Simulation summary

Formula & Symmetry & Method & Result \\
\hline
Na3Ga3Te2O12 & Ia-3d & DFT (r2SCAN) & energy of formation -1.75 eV/atom \\
tantalum molybdenum carbide Ta4MoC4 & P3m1, #156 & DFT (r2SCAN) & bulk modulus 309 GPa \\